First-principles data

Q: What does PBEsol on HSE06 bands + SOC give for Al2PSb (P3m1) (+2% biaxial strain in the (0001) plane)?
A: The electron mobility at 300 K (mean over directions) is 1598 cm²/(V s), the electron mobility at 300 K (in the strained plane, on average) is 1748 cm²/(V s), the electron mobility at 300 K (normal to the strained plane) is 1298 cm²/(V s), the hole mobility at 300 K (mean over directions) is 521.3 cm²/(V s), the hole mobility at 300 K (in the strained plane, on average) is 713.5 cm²/(V s) and the hole mobility at 300 K (normal to the strained plane) is 137.0 cm²/(V s).

Q: What does PBEsol on HSE06 bands + SOC give for AlSb (F-43m) (+2% biaxial strain in the (111) plane)?
A: The electron mobility at 300 K (mean over directions) is 1200 cm²/(V s), the electron mobility at 300 K (in the strained plane, on average) is 1699 cm²/(V s), the electron mobility at 300 K (normal to the strained plane) is 202.1 cm²/(V s), the hole mobility at 300 K (mean over directions) is 938.7 cm²/(V s), the hole mobility at 300 K (in the strained plane, on average) is 500.4 cm²/(V s) and the hole mobility at 300 K (normal to the strained plane) is 1815 cm²/(V s).
In the lab, unstrained AlSb (ZnS type, F-43m) shows an electron mobility of 200 cm²/(V s). In the lab, unstrained AlSb (zincblende, F-43m) shows a hole mobility of 400 cm²/(V s) (300 K).

Q: What does PBEsol on HSE06 bands + SOC give for Mg2NaCsAs2 (P4mm, tetragonal)?
A: The electron mobility at 300 K (mean over directions) is 287.2 cm²/(V s), the electron mobility at 300 K (in the basal plane) is 308.9 cm²/(V s), the electron mobility at 300 K (along c) is 243.7 cm²/(V s), the hole mobility at 300 K (mean over directions) is 22.48 cm²/(V s), the hole mobility at 300 K (in the basal plane) is 30.20 cm²/(V s) and the hole mobility at 300 K (along c) is 7.034 cm²/(V s).

Q: What does PBEsol on HSE06 bands + SOC give for BeKSb (P63/mmc, hexagonal) (remark: doubtful)?
A: The electron mobility at 300 K (mean over directions) is 81.51 cm²/(V s), the electron mobility at 300 K (in the basal plane) is 99.52 cm²/(V s), the electron mobility at 300 K (along c) is 45.50 cm²/(V s), the hole mobility at 300 K (mean over directions) is 124.3 cm²/(V s), the hole mobility at 300 K (in the basal plane) is 180.8 cm²/(V s) and the hole mobility at 300 K (along c) is 11.33 cm²/(V s).

Q: What does PBEsol on HSE06 bands + SOC give for antifluorite Li2S (Fm-3m, cubic)?
A: The electron mobility at 300 K (mean over directions) is 126.7 cm²/(V s).

Q: What does PBEsol on HSE06 bands + SOC give for HfSrN2 (P4/nmm, tetragonal)?
A: The electron mobility at 300 K (mean over directions) is 75.31 cm²/(V s), the electron mobility at 300 K (in the basal plane) is 112.9 cm²/(V s) and the electron mobility at 300 K (along c) is 0.120 cm²/(V s).

Task: estimate the PBEsol on HSE06 bands + SOC result for ordered Ga0.5Al0.5P (R3m, rhombohedral).
Answer: electron mobility at 300 K (mean over directions) 320.3 cm²/(V s), electron mobility at 300 K (in the basal plane) 294.3 cm²/(V s), electron mobility at 300 K (along c) 372.1 cm²/(V s), electron mobility at 300 K (in the strained plane, on average) 294.3 cm²/(V s), electron mobility at 300 K (normal to the strained plane) 372.1 cm²/(V s) and hole mobility at 300 K (mean over directions) 150.7 cm²/(V s)

Q: What does PBEsol on HSE06 bands + SOC give for Ga2AlP2As (I-4m2)?
A: The electron mobility at 300 K (mean over directions) is 315.6 cm²/(V s), the electron mobility at 300 K (in the basal plane) is 283.8 cm²/(V s), the electron mobility at 300 K (along c) is 379.1 cm²/(V s), the hole mobility at 300 K (mean over directions) is 294.6 cm²/(V s), the hole mobility at 300 K (in the basal plane) is 322.7 cm²/(V s) and the hole mobility at 300 K (along c) is 238.2 cm²/(V s).

Q: What does PBEsol on HSE06 bands + SOC give for zinc-blende CdS (F-43m, cubic) (uniaxial strain ∥ [111]: +0.75%)?
A: The electron mobility at 300 K (mean over directions) is 412.7 cm²/(V s), the electron mobility at 300 K (along the stress) is 420.5 cm²/(V s), the electron mobility at 300 K (across the stress, on average) is 408.8 cm²/(V s), the hole mobility at 300 K (mean over directions) is 30.18 cm²/(V s), the hole mobility at 300 K (along the stress) is 21.04 cm²/(V s) and the hole mobility at 300 K (across the stress, on average) is 34.76 cm²/(V s).
When unstrained CdS (sphalerite, F-43m) is measured, the electron mobility is 20 cm²/(V s). When unstrained CdS (wurtzite, P63mc) is measured, the hole mobility is 50 cm²/(V s) (300 K).

Task: estimate the PBEsol on HSE06 bands + SOC result for SnSi2 (I-4m2) (remark: doubtful).
Answer: electron mobility at 300 K (mean over directions) 546.0 cm²/(V s), electron mobility at 300 K (in the basal plane) 790.5 cm²/(V s), electron mobility at 300 K (along c) 57.09 cm²/(V s), electron mobility at 300 K (in the strained plane, on average) 790.5 cm²/(V s), electron mobility at 300 K (normal to the strained plane) 57.09 cm²/(V s) and hole mobility at 300 K (along c) 3456 cm²/(V s)

Q: What does PBEsol on HSE06 bands + SOC give for bulk Janus 3R-MoSSe (-0.75% (0001) biaxial strain) (remark: doubtful)?
A: The electron mobility at 300 K (mean over directions) is 174.5 cm²/(V s) and the electron mobility at 300 K (in the strained plane, on average) is 170.9 cm²/(V s).

Q: What does PBEsol on HSE06 bands + SOC give for zinc-blende BeSe (F-43m) (-1.6% biaxial strain in the (110) plane)?
A: The electron mobility at 300 K (mean over directions) is 625.1 cm²/(V s), the electron mobility at 300 K (in the strained plane, on average) is 512.8 cm²/(V s), the electron mobility at 300 K (normal to the strained plane) is 849.7 cm²/(V s), the hole mobility at 300 K (mean over directions) is 387.3 cm²/(V s), the hole mobility at 300 K (in the strained plane, on average) is 487.8 cm²/(V s) and the hole mobility at 300 K (normal to the strained plane) is 186.2 cm²/(V s).

Q: What does PBEsol on HSE06 bands + SOC give for SnHfS4 (P-3m1, trigonal) (+1.5% (0001) biaxial strain)?
A: The electron mobility at 300 K (mean over directions) is 50.77 cm²/(V s), the electron mobility at 300 K (in the strained plane, on average) is 60.02 cm²/(V s), the electron mobility at 300 K (normal to the strained plane) is 32.27 cm²/(V s), the hole mobility at 300 K (mean over directions) is 14.90 cm²/(V s), the hole mobility at 300 K (in the strained plane, on average) is 6.003 cm²/(V s) and the hole mobility at 300 K (normal to the strained plane) is 32.69 cm²/(V s).

Task: estimate the PBEsol on HSE06 bands + SOC result for AuAlS2 (P42/m).
Answer: electron mobility at 300 K (mean over directions) 39.85 cm²/(V s), electron mobility at 300 K (in the basal plane) 39.39 cm²/(V s), electron mobility at 300 K (along c) 40.77 cm²/(V s), hole mobility at 300 K (mean over directions) 60.92 cm²/(V s), hole mobility at 300 K (in the basal plane) 45.05 cm²/(V s) and hole mobility at 300 K (along c) 92.67 cm²/(V s)

Task: estimate the PBEsol on HSE06 bands + SOC result for zinc-blende SiGe (F-43m).
Answer: electron mobility at 300 K (mean over directions) 937.7 cm²/(V s), electron mobility at 300 K (in the strained plane, on average) 937.7 cm²/(V s), electron mobility at 300 K (normal to the strained plane) 937.7 cm²/(V s), hole mobility at 300 K (mean over directions) 1426 cm²/(V s), hole mobility at 300 K (in the strained plane, on average) 1426 cm²/(V s) and hole mobility at 300 K (normal to the strained plane) 1426 cm²/(V s)

Q: What does PBEsol on HSE06 bands + SOC give for WMoS3Se (P3m1) (at 2 GPa)?
A: The electron mobility at 300 K (mean over directions) is 245.4 cm²/(V s), the electron mobility at 300 K (in the basal plane) is 368.0 cm²/(V s), the electron mobility at 300 K (along c) is 0.280 cm²/(V s), the hole mobility at 300 K (mean over directions) is 461.4 cm²/(V s), the hole mobility at 300 K (in the basal plane) is 575.8 cm²/(V s) and the hole mobility at 300 K (along c) is 232.5 cm²/(V s).